1. Pm-3m MgPd(111) on a P6_3/mmc WSe2(0001) substrate: r²SCAN+rVV10 (remark: this method failed a lab check: work of separation) ideal work of separation 0.88 J m-2
2. La0.5Bi0.5ScO3/AgNb0.75Sb0.25O3, (001) orientation, at the in-plane lattice constant of AgNb0.75Sb0.25O3: a dielectric-dependent hybrid + SOC valence-band edge of the first layer above that of the second layer 0.453 eV, calculated band gap E_g of the first layer 3.757 eV, calculated band gap E_g of the second layer 2.569 eV
3. Cu(001) on Al2O3(100) (β-gallia structure): r²SCAN+rVV10 interfacial distance 2.47 Å
4. Pd/ZnSe(110): r²SCAN with HSE06 band edges (remark: this method failed a lab check: a barrier's change between two contacts on one III–V crystal; this method failed a lab check: a barrier's change between two nitrides or other such compounds on Si or Ge) E_c − E_F at the interface 1.07 eV, E_F − E_v at the interface 1.22 eV; vs lab value: Pd on ZnSe: Schottky barrier for electrons = 1.16 eV (300 K)
5. P-4m2 AlInAs2(001) [zincblende (100)]/F-43m InAs(100), fit 4: r²SCAN+rVV10 with dielectric-dependent hybrid r²SCAN band edges (remark: not checked against measurements) valence-band edge of the film above that of the substrate -0.27 eV, conduction-band edge of the film above that of the substrate 1.03 eV
6. Pm-3m Ti3AlN(110) on a P2_12_12_1 Ag2SiO3(001) substrate: r²SCAN+rVV10 shortest interfacial contact distance 1.94 Å, interface dipole Δ -0.32 eV
7. InAs0.1875P0.8125/In0.625Al0.375As on InP(001): HSE06 + SOC conduction-band edge of the second layer above that of the first layer 0.143 eV, valence-band edge of the first layer above that of the second layer -0.161 eV, calculated band gap E_g of the first layer 1.166 eV, calculated band gap E_g of the second layer 1.149 eV
8. Pnma Ni3B(010) on a Fm-3m Al(111) substrate: r²SCAN+rVV10 ideal work of separation 4.58 J m-2, shortest interfacial contact distance 2.22 Å, ΔΦ (film relative to the substrate) 0.79 eV
9. 4H-SiC channel with an a-Si0.8Al0.2O1.9 dielectric: r²SCAN with hybrid band edges (remark: a learned potential made the glass) valence-band edge of the semiconductor above that of the insulator 3.29 eV
10. I-42m Cu2ZnSiTe4(103)/Fddd BaAu2P4(111): r²SCAN+rVV10 with HSE06 band edges valence-band edge of the film above that of the substrate -0.05 eV, conduction-band edge of the film above that of the substrate 0.06 eV
11. Fd-3m ScNi2(100)/C2/m HgCdO2(11-1) contact: r²SCAN+rVV10 with HSE06 band edges (remark: this method failed a lab check: a barrier's change between two metals on one substrate) E_c − E_F at the interface -0.03 eV, E_F − E_v at the interface 1.88 eV
12. I4/mmm VNi3(001) on a F-43m BN(110) substrate: r²SCAN+rVV10 shortest interfacial contact distance 1.90 Å, interface dipole Δ -0.32 eV
13. Mo(110) deposited on KCl(110): r²SCAN+rVV10 with HSE06 band edges E_c − E_F at the interface 1.97 eV
14. InAlSb (In fraction 0.5)/MgSeTe (Te fraction 0.75), (110) orientation, at the in-plane lattice constant of In0.5Al0.5Sb: HSE06 + SOC valence-band edge of the first layer above that of the second layer 1.509 eV, calculated band gap E_g of the first layer 0.999 eV, calculated band gap E_g of the second layer 2.811 eV
15. P2_1/c MoO2(010) on a P2_12_12_1 BaSiO3(001) substrate: r²SCAN+rVV10 shortest interfacial contact distance 2.02 Å, interface dipole Δ 2.94 eV
16. InAlAs (In fraction 0.375)/InAlAs (In fraction 0.875), (001) orientation, at the in-plane lattice constant of InP: HSE06 + SOC conduction-band edge of the second layer above that of the first layer -0.690 eV, valence-band edge of the first layer above that of the second layer -0.321 eV, calculated band gap E_g of the first layer 1.611 eV, calculated band gap E_g of the second layer 0.600 eV
17. CuAu(101) on CdF2(110) (fluorite structure): r²SCAN+rVV10 with HSE06 band edges E_c − E_F at the interface 0.93 eV
18. Fd-3m LaRh2(110) on Fd-3m La2Zr2O7(110): r²SCAN+rVV10 with HSE06 band edges (remark: this method failed a lab check: a barrier's change between two metals on one substrate) E_c − E_F at the interface 1.70 eV, E_F − E_v at the interface 3.85 eV
19. Nb5Si3 on Si(111), with segregated Se: r²SCAN with HSE06 band edges (remark: this method failed its lab check) E_c − E_F at the interface 0.31 eV, E_F − E_v at the interface 0.81 eV
20. P63/mmc MoS2(0001) on P21/m V2O5(001): r²SCAN+rVV10 ideal work of separation 0.21 J m-2, shortest interfacial contact distance 2.89 Å, interface dipole Δ -1.63 eV
21. NaNbO3/Ba0.5Pb0.5TiO3, (001) orientation, at the in-plane lattice constant of Ba0.5Pb0.5TiO3: a dielectric-dependent hybrid + SOC (remark: this method failed a lab check: barrier for electrons) conduction-band edge of the second layer above that of the first layer 0.145 eV
22. Ge/GaAs0.125P0.5625Sb0.3125 on GaAs(110): HSE06 + SOC valence-band edge of the first layer above that of the second layer 0.391 eV, calculated band gap E_g of the first layer 0.711 eV, calculated band gap E_g of the second layer 1.433 eV
23. I-42m Cu2ZnSiTe4(001) on an I-42d AgAlSe2(101) substrate: r²SCAN+rVV10 ideal work of separation 0.42 J m-2, shortest interfacial contact distance 2.38 Å, interface dipole Δ -0.51 eV
24. I4/mmm In(110) on Pnma YAlO3(100): r²SCAN+rVV10 (remark: this method failed a lab check: work of separation) ideal work of separation 0.74 J m-2
25. interface between Co3Ir and a-HfO2: r²SCAN with HSE06 band edges (remark: a learned potential made the glass; doubtful) E_F − E_v at the interface 3.515 eV
26. Im-3m Cs(100) on I41/amd TiO2(112): r²SCAN+rVV10 with HSE06 band edges (remark: this method failed a lab check: a barrier's change between two metals on one substrate) E_c − E_F at the interface 0.13 eV, E_F − E_v at the interface 3.46 eV
27. Pm-3m AuZn(110) on R-3m B6As(10-11): r²SCAN+rVV10 with HSE06 band edges (remark: this method failed a lab check: a barrier's change between two metals on one substrate) E_c − E_F at the interface 1.70 eV, E_F − E_v at the interface 1.69 eV
28. Cu3Au(111) deposited on AlF3(10−10): r²SCAN+rVV10 (remark: this method failed a lab check: a work of adhesion's change between two substrates) ideal work of separation 0.23 J m-2, work of adhesion (limited to the metal's work of cohesion) 0.23 J m-2, Young–Dupré contact angle 149 °
29. CoSi2/diamond(111): r²SCAN with HSE06 band edges (remark: this method failed its lab check) E_c − E_F at the interface 4.58 eV, E_F − E_v at the interface 0.72 eV
30. P4_2/mnm MoO2(101)/C2/c Nb2O5(100) contact: r²SCAN+rVV10 with HSE06 band edges (remark: this method failed a lab check: a barrier's change between two metals on one substrate) E_c − E_F at the interface 0.69 eV, E_F − E_v at the interface 3.42 eV
31. amorphous Hf0.8La0.2O1.9 on Si3Ge: r²SCAN (remark: a learned potential made the glass; this method failed its lab check) dielectric film density 8.178 g/cm^3, high-frequency dielectric constant of the insulator 4.008
32. P6/mmm TaB2(10-11) on Im-3m Nb(110): r²SCAN+rVV10 ideal work of separation 4.16 J m-2, shortest interfacial contact distance 2.21 Å, ΔΦ (film relative to the substrate) -0.20 eV